Computed values

compound & space group & system & measured & theory & remark & result \\
\hline
Cu$_3$K$_2$P$_2$Rb & No. 166 & uniaxial strain ∥ [11-20]: +2.25%, transverse dimensions constant & - & PET-OMat-S+D3(BJ) (machine-learned potential) & - & strain energy 1.786 meV/atom; stress along the uniaxial loading direction (positive for tension) 1.079 GPa \\
monoclinic Cu$_{2}$HgSiSeS$_{2}$Te & #8 & +3% uniaxial strain along [001] & - & r²SCAN+D3(BJ)+SOC & - & effective mass of electrons 0.14 m₀ \\
trigonal ordered Mg$_{0.5}$Cd$_{0.5}$S & #156 & - & - & rMS-RPBEl & - & hole conductivity effective mass (directional harmonic mean) 0.580 m₀ \\
BaBiCuS3 & Cmcm & on the lattice of BaYCuS3 & - & DFT-r2SCAN & - & mean distance to the closest neighbouring atom 2.557 Å; average distance from the Bi site to its 6 nearest neighbors 2.781 Å \\
cubic Mn$_{6}$FeAlO$_{2}$ & #225 & - & - & PBEsol+DMFT & - & long-time d-shell moment in the paramagnet (maximum over sites) 3.223 μ_B; max. instantaneous d moment 3.466 μ_B \\
tetragonal Rb$_{2}$CdGeTe$_{4}$ & #121 & - & - & DFT-r2SCAN & - & effective mass of electrons 0.38 m₀ \\
triclinic ordered Cd$_{0.5}$Hg$_{0.5}$Te$_{0.75}$S$_{0.25}$ & #1 & - & - & DFT-r2SCAN & - & enthalpy of formation -0.39 eV/atom \\
hexagonal BaMg$_{6}$Ag$_{4}$ & #187 & - & - & mBEEF & doubtful: it includes the strain energy of another functional's geometry & enthalpy of formation -0.26 eV/atom \\
Zr5Rh4Co & P4/mmm & - & - & DFT-r2SCAN & doubtful: it includes the strain energy of another functional's geometry & enthalpy of formation -0.67 eV/atom \\
Ca4ZnPb2 & R-3m & - & - & N12 & - & softest optical mode frequency at q = 0 (negative if unstable) 51.65 1/cm \\
La4Ga3 & R-3 & - & - & DFT-HSE06 & - & enthalpy of formation -0.52 eV/atom \\
cubic SmCuO$_{3}$ & #221 & - & - & TM & - & electronic DOS in a window of about ±0.2 eV centered on the Fermi energy 1.478 states/eV per atom; degree of spin polarisation around E$_{F}$ 85.47 %; largest on-site spin moment 5.041 μ_B \\
ScTi4Al5 & P4/mmm & - & - & PET-OMat-S (machine-learned potential) & - & bulk modulus B 102 GPa \\
monoclinic SnV$_{2}$O$_{6}$ & #15 & - & - & DFT-r2SCAN & - & enthalpy of formation -2.27 eV/atom \\
cubic Pb$_{2}$ScNbO$_{6}$ & #225 & - & - & MS2 & - & effective mass of electrons 0.26 m₀ \\
β-BeO & - & - & BeO (P63mc): refractive index 1.724 (at 589 nm); BeO (wurtzite, P63mc): exciton binding energy 0.175 eV & HSE06+BSE & - & binding energy of the first direct exciton 0.744 eV; threshold energy for strong absorption (10 per micrometer) 8.366 eV; spectral reflectance at 589 nm 7.482 %; index of refraction at 589 nm 1.753; index of refraction at 193 nm 1.948; k (193 nm) 0.000 \\
RbClF & I4/mmm & - & - & DFT-HSE06 & - & calculated VBM–CBM gap 4.75 eV \\
tetragonal Pb$_{2}$Cd$_{2}$SnS$_{5}$ & #107 & - & - & DFT-r2SCAN & - & mean atomic volume 24.2 Å³/atom \\
monoclinic C$_{6}$H$_{5}$PO$_{3}$ & #11 & at 1 GPa & - & HSE06+D3 & - & calculated smallest direct gap 3.594 eV; hole conductivity effective mass (directional harmonic mean) 2.709 m₀ \\
FeB-type ZrSi & - & - & - & DFT (LDA) & - & electronic DOS in a window of about ±0.4 eV centered on the Fermi energy 0.307 states/eV per atom \\
trigonal YGeTaO$_{6}$ & #162 & - & - & DFT-r2SCAN & - & calculated VBM–CBM gap 3.22 eV \\
BaCuO2 & P4/nmm & - & - & BEEF-vdW & - & calculated VBM–CBM gap 0.00 eV \\
tetragonal Cs$_{2}$SeCl$_{2}$Br$_{4}$ & #139 & - & - & DFT-HSE06 & - & calculated VBM–CBM gap 2.90 eV \\
hexagonal Mn$_{2}$Co$_{3}$Si & #194 & - & - & DFT-r2SCAN & - & mean atomic volume 12.1 Å³/atom \\
monoclinic SrPbHgO$_{2}$Cl$_{2}$ & #8 & - & - & WC & - & enthalpy of formation -1.71 eV/atom \\
FeCo2Al3 & I4/mmm & - & - & DFT-HSE06 & - & calculated VBM–CBM gap 0.00 eV \\
tetragonal ordered Ge$_{0.5}$Si$_{0.5}$O$_{2}$ & #109 & +3% biaxial strain in the (001) plane & - & DFT-HSE06 & - & calculated smallest direct gap 4.961 eV \\
rhombohedral Sc$_{3}$InO$_{6}$ & #146 & on the lattice of Sc3VO6 & - & DFT-HSE06 & - & threshold energy for strong absorption (10 per micrometer) 6.387 eV; spectral reflectance at 589 nm 11.21 %; index of refraction at 589 nm 2.006; k (589 nm) 0.000; index of refraction at 193 nm 2.865; k (193 nm) 0.172 \\
monoclinic CaCoF$_{5}$ & #12 & -1% biaxial strain in the (001) plane & - & DFT-r2SCAN & - & largest on-site spin moment 3.217 μ_B; strain energy 2.761 meV/atom; average in-plane stress (tensile positive) -2.421 GPa \\
alpha-NbO$_{2}$ & - & at 6 GPa & NbO2 (I41/a) at ambient pressure: density 5.9 g/cm³ (single crystal, 293 K); NbO2 (tetragonal, I41/a) at ambient pressure: a = 13.71, c = 5.985 Å (superstructure cell of rutile type) & DFT-HSE06 & - & cell length a 13.59 Å; unit cell dimension c 5.902 Å; volumetric mass density 6.086 g/cc; mean distance to the closest neighbouring atom 1.937 Å; distance from oxygen to the closest atom in its first coordination shell 1.906 Å; maximum first-shell bond length around oxygen 2.147 Å \\
Ta2Mo4C3 & C2/m & C2/m order with 50% unlike pairs & - & PET-OMat-S (machine-learned potential) & - & VRH shear modulus G 124.2 GPa; E$_{VRH}$ 320.3 GPa; Poisson's ratio from the Hill-averaged bulk and shear moduli 0.289; v$_{L}$ (polycrystal) 6.154 km s⁻¹; isotropic aggregate V$_{S}$ 3.352 km s⁻¹; Debye temperature from elastic constants 472.9 K \\
4H-GeC & - & -3% uniaxial strain along [0001] & - & RS-DDH & - & calculated VBM–CBM gap 2.79 eV \\